DFT results

orthorhombic MoRh (Cmmm) by PET-MAD-S 1.6 (machine-learned potential) -> cell volume per atom 14.7 A^3/atom
orthorhombic Fe$_{2}$TlO$_{3}$ (Cmcm) by PBEsol+DMFT -> maximum PM-phase persistent d-shell moment 3.276 μB, largest instantaneous d-electron local moment 3.415 μB
monoclinic Ta$_{2}$W$_{3}$CrN$_{6}$ (C2/m) by PBEsol -> near-Fermi-level density of states (DOS, window half-width ≈ 0.4 eV) 0.417 states/eV per atom
rhombohedral Li$_{2}$Lu$_{2}$Pd$_{2}$PbSi (R3m) by PBEsol -> cell volume per atom 17.0 A^3/atom
monoclinic Nb$_{2}$Re$_{2}$S$_{7}$Te (Pm), ε_[010] = +1.5%, uniaxial by HISS -> electron effective mass 0.90 m_e
monoclinic BaHfAs$_{2}$O$_{8}$ (C2/m) by HSE06 -> theoretical E$_{g}$^dir 6.156 eV
tetragonal AgIn$_{5}$ (P4/mmm) by WC (remark: doubtful: it includes the strain energy of another functional's geometry) -> enthalpy of formation 0.00 eV atom⁻¹
triclinic InGa$_{3}$PAs$_{2}$Sb (P1) by LDA (remark: doubtful: it includes the strain energy of another functional's geometry) -> enthalpy of formation -0.23 eV atom⁻¹
Nb2MoIrO8 (Imm2) by LDA -> magnetic moment 0.00 μB/atom
Co4PtFe (Pmm2) by optB88-vdW -> magnetic moment 1.57 μB/atom
monoclinic ScInAl₂O₆ (Cm, no. 8), on the lattice of InGaAl2O6 by r²SCAN+D3(BJ) -> theoretical E$_{g}$^dir 3.665 eV
tetragonal Ti$_{2}$Mo$_{2}$Ru (I4/mmm), ε_[100] = +2.4%, uniaxial by mBEEF -> cell volume per atom 15.2 A^3/atom